First-principles data

compound & system & method & remark & result \\
\hline
O vacancy with added H near the Al2O3/In-terminated InP(001) interface & 0.1 Å into the amorphous Al2O3 from interface 1, the upper cation-terminated (001) face of InP against Al2O3 & HSE06 & one site in one model; includes a wider rearrangement of the stack; the passivant doesn't stay bonded at the defect; a nearby site is lower; a lower state of another sort isn't counted; not checked against measurements & binding energy (positive if bound) relative to a free H atom (Fermi level at mid-gap of InP) 3.66 eV \\
hydroxylated alpha-phase Al2O3 (0001) with 15.3 × 10¹⁴ bridging OH groups per cm² & Ga atom (in CH3Ga; bonded to C, and to 3 O of the surface) of the adsorbed product of the step O-H* + O-GaMe2* → (O)2GaMe* + CH4 (earlier: GaMe3 binds at O-H and loses Me as CH4), adsorption density 0.73 nm⁻² & HSE06 ΔSCF on r2SCAN+rVV10 geometries & its lab check passed, but had no case like this; its calibration, in a metal, may not carry over; the product may have lower forms & core-level Ga 2p3/2 binding energy (from the vacuum level of the adsorbate-free surface, calibrated to one measured line) 1121.25 eV \\